crystal & symmetry & system & method & remark & result \\
\hline
NiSi2 (nickel silicide) & Fm-3m & randomly distributed substitutional Cu on Si sites, 12.1 per 100 lattice sites, or 18% of the Si sites & r2SCAN on PBEsol geometries & - & rough proportion of the projected density of states (PDOS) at the Fermi energy due to nickel 58 %; rough proportion of the projected density of states (PDOS) at the Fermi energy due to silicon 25 %; rough proportion of the projected density of states (PDOS) at the Fermi energy due to copper 17 % \\
YSi (yttrium silicide) & Cmcm & randomly distributed substitutional Y on Si sites, 6.2 per 100 lattice sites, or 12% of the Si sites & r2SCAN on PBEsol geometries & - & rough proportion of the projected density of states (PDOS) at the Fermi energy due to yttrium 92 %; rough proportion of the projected density of states (PDOS) at the Fermi energy due to silicon 8 % \\
Al3Sc intermetallic & Pm-3m & randomly distributed substitutional Hf on Sc sites, 12.0 per 100 lattice sites, or 48% of the Sc sites & r2SCAN on PBEsol geometries & - & rough proportion of the projected density of states (PDOS) at the Fermi energy due to scandium 34 %; rough proportion of the projected density of states (PDOS) at the Fermi energy due to aluminum 32 %; rough proportion of the projected density of states (PDOS) at the Fermi energy due to hafnium 33 % \\
NiSi (nickel silicide) & Pnma & randomly distributed substitutional Cu on Ni sites, 12.0 per 100 lattice sites, or 24% of the Ni sites & r2SCAN on PBEsol geometries & a cell changed shape, which a film might not allow & rough proportion of the projected density of states (PDOS) at the Fermi energy due to nickel 66 %; rough proportion of the projected density of states (PDOS) at the Fermi energy due to silicon 23 %; rough proportion of the projected density of states (PDOS) at the Fermi energy due to copper 12 % \\
NiAl intermetallic & Pm-3m & randomly distributed substitutional Zr on Al sites, 2.8 per 100 lattice sites, or 6% of the Al sites & r2SCAN on PBEsol geometries & - & rough proportion of the projected density of states (PDOS) at the Fermi energy due to nickel 88 %; rough proportion of the projected density of states (PDOS) at the Fermi energy due to aluminum 8 %; rough proportion of the projected density of states (PDOS) at the Fermi energy due to zirconium 4 % \\
Ta & Im-3m & randomly placed Pd atoms on Ta sites, 3.0 per 100 lattice sites & r2SCAN on PBEsol geometries & - & rough proportion of the projected density of states (PDOS) at the Fermi energy due to tantalum 99 %; rough proportion of the projected density of states (PDOS) at the Fermi energy due to palladium 1 % \\
Mo & Im-3m & randomly distributed substitutional Ir on Mo sites, 3.0 per 100 lattice sites & r2SCAN on PBEsol geometries & - & rough proportion of the projected density of states (PDOS) at the Fermi energy due to molybdenum 94 %; rough proportion of the projected density of states (PDOS) at the Fermi energy due to iridium 6 % \\
CuAl2 intermetallic & I4/mcm & randomly distributed substitutional Zr on Al sites, 11.9 per 100 lattice sites, or 18% of the Al sites & r2SCAN on PBEsol geometries & many defects may have changed form on relaxing & rough proportion of the projected density of states (PDOS) at the Fermi energy due to copper 38 %; rough proportion of the projected density of states (PDOS) at the Fermi energy due to aluminum 20 %; rough proportion of the projected density of states (PDOS) at the Fermi energy due to zirconium 41 % \\
Rh & Fm-3m & randomly distributed substitutional F on Rh sites, 5.8 per 100 lattice sites & r2SCAN on PBEsol geometries & many defects may have changed form on relaxing & rough proportion of the projected density of states (PDOS) at the Fermi energy due to rhodium 99 %; rough proportion of the projected density of states (PDOS) at the Fermi energy due to fluorine 1 % \\
Ru30W45N25 as a non-crystalline solid & - & melt-quenched & r2SCAN on PBEsol geometries & a learned potential made the glass & approx. PDOS_Ru(EF)/ΣPDOS(EF) 46 %; approx. PDOS_W(EF)/ΣPDOS(EF) 50 %; approx. PDOS_N(EF)/ΣPDOS(EF) 4 % \\
amorphous Ru30W45C25 & - & melt-quenched & r2SCAN on PBEsol geometries & a learned potential made the glass & approx. PDOS_Ru(EF)/ΣPDOS(EF) 46 %; approx. PDOS_W(EF)/ΣPDOS(EF) 51 %; approx. PDOS_C(EF)/ΣPDOS(EF) 3 % \\
CoSi2 & Fm-3m & randomly placed Ag atoms on Co sites, 12.1 per 100 lattice sites, or 36% of the Co sites & r2SCAN on PBEsol geometries & - & rough proportion of the projected density of states (PDOS) at the Fermi energy due to cobalt 50 %; rough proportion of the projected density of states (PDOS) at the Fermi energy due to silicon 35 %; rough proportion of the projected density of states (PDOS) at the Fermi energy due to silver 15 % \\
Al & Fm-3m & randomly placed Cu atoms on Al sites, 5.8 per 100 lattice sites & r2SCAN on PBEsol geometries & - & rough proportion of the projected density of states (PDOS) at the Fermi energy due to aluminum 84 %; rough proportion of the projected density of states (PDOS) at the Fermi energy due to copper 16 % \\
TiSi2 (titanium silicide) & Fddd & randomly distributed substitutional In on Si sites, 2.9 per 100 lattice sites, or 4% of the Si sites & r2SCAN on PBEsol geometries & - & rough proportion of the projected density of states (PDOS) at the Fermi energy due to titanium 81 %; rough proportion of the projected density of states (PDOS) at the Fermi energy due to silicon 16 %; rough proportion of the projected density of states (PDOS) at the Fermi energy due to indium 3 % \\